Simulation summary

| Compound | Space group | Case | Method | EA [eV] |
|---|---|---|---|---|
| SnGeBr2I2 | P2/m | sheet, 3 layers | HSE06@PBE | 4.0 |
| MoSeTe | Pm | 2D sheet, 1 layer | PBE+D3(BJ) | 3.6 |